Q: What does DFT (PBEsol) give for W substituting for Ti at the coincidence interface of C54 TiSi2(001) with Ru(0001) (one solute atom per 0.79 nm², matched at 1:3 surface cells, rotated by 29.9°, Ru strained by 2% and 1.4%, with a the shortest axis and c the longest) (remark: the same calculation in r2SCAN missed its lab check; an idealized interface, with no sites tried inside the Ru; the conductor would break within itself first)?
A: The Rice-Wang change in the work of separation per solute atom (negative if embrittling) (solute on the TiSi2 fracture surface) is 0.06 eV.

Task: estimate the r2SCAN meta-GGA result for Sn at the Σ9 (221)[1-10] symmetric tilt grain boundary in fcc Rh (one solute atom per 0.87 nm²) (remark: only its sign was checked against measurements; the host has moments that may be an artifact).
Answer: Rice-Wang change in the work of separation per solute atom (negative if embrittling) (solute at its most stable site on either fracture surface) -1.46 eV and change in the work of separation per area (solute at its most stable site on either fracture surface) -0.27 J/m²

Q: What does r2SCAN meta-GGA give for interstitial O at the coincidence interface of C54 TiSi2(001) with Ta-terminated WC-type TaN(0001) (one solute atom per 1.38 nm², matched at 7:19 surface cells, rotated by 4.2°, TaN strained by -1.2% and -1.8%, with a the shortest axis and c the longest) (remark: this method missed its lab check; an idealized interface, with no sites tried inside the TaN; the host has moments that may be an artifact; may depend strongly on the coverage; the conductor would break within itself first)?
A: The Rice-Wang change in the work of separation per solute atom (negative if embrittling) (solute on the TiSi2 fracture surface) is -0.60 eV and the change in the work of separation per area (solute on the TiSi2 fracture surface) is -0.07 J/m².

Q: What does DFT (PBEsol) give for platinum solute at the Σ11[1-10](113) symmetrical tilt grain boundary in face-centered cubic copper (one solute atom per 0.85 nm²) (remark: only its sign in r2SCAN was checked against measurements)?
A: The Rice-Wang change in the work of separation per solute atom (negative if embrittling) (solute at its most stable site on either fracture surface) is 0.09 eV.

Task: estimate the r2SCAN meta-GGA result for As at the Cu(111)/TiN(111) coincidence interface with N-terminated TiN (one solute atom per 0.66 nm², matched at 4:3 surface cells, rotated by 30°, TiN strained by -2.4% and -2.4%) (remark: this method missed its lab check; an idealized interface, with no sites tried inside the TiN).
Answer: Rice-Wang change in the work of separation per solute atom (negative if embrittling) (solute on the TiN fracture surface) -1.58 eV and change in the work of separation per area (solute on the TiN fracture surface) -0.38 J/m²

Q: What does RPBE give for Mo at the Cu(111)/TaN(0001) coincidence interface with Ta-terminated WC-type TaN (one solute atom per 0.66 nm², matched at 4:3 surface cells, rotated by 30°, TaN strained by -0.6% and -0.6%) (remark: the same calculation in r2SCAN missed its lab check; an idealized interface, with no sites tried inside the TaN; the conductor would break within itself first)?
A: The Rice-Wang change in the work of separation per solute atom (negative if embrittling) (solute on the TaN fracture surface) is 0.15 eV.

Q: What does r2SCAN meta-GGA give for Sn-segregated Mo(110)/Ti(0001) coincidence interface (one solute atom per 1.05 nm², matched at 15:14 surface cells, rotated by 0.4°, Ti strained by 1.4% and -0.6%) (remark: this method missed its lab check; an idealized interface, with no sites tried inside the Ti; the partner has distorted; a lower, rearranged form isn't counted; the host has moments that may be an artifact)?
A: The Rice-Wang change in the work of separation per solute atom (negative if embrittling) (solute on the Mo fracture surface) is -1.75 eV and the change in the work of separation per area (solute on the Mo fracture surface) is -0.27 J/m².

Task: estimate the DFT (PBEsol) result for Zn at the coincidence heterointerface of Rh(111) on Si-terminated 3C-SiC(111) (one solute atom per 0.75 nm², matched at 4:3 surface cells, rotated by 30°, SiC strained by 0.7% and 0.7%) (remark: the same calculation in r2SCAN missed its lab check; an idealized interface, with no sites tried inside the SiC; the conductor would break within itself first; includes a transfer of charge that parted faces wouldn't have).
Answer: Rice-Wang change in the work of separation per solute atom (negative if embrittling) (solute on the SiC fracture surface) -0.54 eV

Task: estimate the r²SCAN+rVV10 result for Ru at the coincidence interface of Ir(111) with two sheets of graphene (one solute atom per 0.83 nm², matched at 13:16 surface cells, rotated by 13.9°, graphene strained by -0.5% and -0.5%) (remark: the same calculation in r2SCAN missed its lab check; an idealized interface, with no sites tried inside the graphene).
Answer: Rice-Wang change in the work of separation per solute atom (negative if embrittling) (solute on the graphene fracture surface) 5.54 eV and change in the work of separation per area (solute on the graphene fracture surface) 1.07 J/m²

Task: estimate the RPBE result for Mg at the bcc W Σ9 (114)[1-10] symmetric tilt GB (one solute atom per 0.85 nm²) (remark: only its sign in r2SCAN was checked against measurements).
Answer: Rice-Wang change in the work of separation per solute atom (negative if embrittling) (solute left where the cleavage finds it) -0.95 eV

Q: What does r2SCAN meta-GGA give for Sb at the Σ11 (332)[1-10] STGB in bcc Mo (one solute atom per 0.93 nm²) (remark: only its sign was checked against measurements)?
A: The Rice-Wang change in the work of separation per solute atom (negative if embrittling) (solute left where the cleavage finds it) is -1.68 eV and the change in the work of separation per area (solute left where the cleavage finds it) is -0.29 J/m².

Task: estimate the r2SCAN meta-GGA result for substitutional Mg on the Ir site at the Σ3 (112)[1-10] symmetric tilt grain boundary of CsCl-type IrAl (one solute atom per 0.88 nm²) (remark: not checked against measurements).
Answer: Rice-Wang change in the work of separation per solute atom (negative if embrittling) (solute at its most stable site on either fracture surface) -2.07 eV, change in the work of separation per area (solute at its most stable site on either fracture surface) -0.38 J/m² and free-surface segregation energy from a substitutional site in bulk IrAl (negative if bound) (solute at its most stable site on either fracture surface) -2.97 eV

Q: What does r2SCAN meta-GGA give for Si-site Sn at the coincidence heterointerface of CoSi2(111) (Si termination) with Si3N4(0001) (β phase) (one solute atom per 0.49 nm², matched at 4:1 surface cells, rotated by 0°, Si3N4 strained by -1.2% and -1.2%) (remark: this method missed its lab check; an idealized interface, with no sites tried inside the Si3N4; depends on the coverage, as the cell is narrow; the fracture surfaces are metastable)?
A: The Rice-Wang change in the work of separation per solute atom (negative if embrittling) (solute on the CoSi2 fracture surface) is -1.69 eV and the change in the work of separation per area (solute on the CoSi2 fracture surface) is -0.55 J/m².